At the rev-vdW-DF2 level, the AlI3* → AlI2* + I* step on a NiAl(110) slab with Al/Ni termination and 2.4 acac per nm² already adsorbed (1.64 nm² cell, acac: acetylacetonate) (remark: the saddle has no imaginary mode on a rigid slab; DFT didn't follow the whole path) shows an Al-I bond length in the transition state (breaking bond) of 3.33 angstrom, a net adsorbate charge at the transition state from Bader analysis of -0.22 e and a ZPE difference between transition state and initial state of 0.00 eV.